triclinic Mg<sub>3</sub>CdTi<sub>4</sub>N<sub>8</sub> [P1] by optB88-vdW (remark: doubtful: it includes the strain energy of another functional's geometry) → energy of mixing from CdTiN2 and MgTiN2 in the Pna21 structure 24.47 meV/atom
monoclinic MgCdTi<sub>2</sub>N<sub>4</sub> [Pc] by r²SCAN (remark: doubtful: the cell and its end members may not have kept one structure) → energy of mixing from CdTiN2 and MgTiN2 in the Pna21 structure 23.09 meV/atom
triclinic MgCd<sub>3</sub>Ti<sub>4</sub>N<sub>8</sub> [P1] by HSE06 (remark: doubtful: the cell and its end members may not have kept one structure) → energy of mixing from CdTiN2 and MgTiN2 in the Pna21 structure 13.07 meV/atom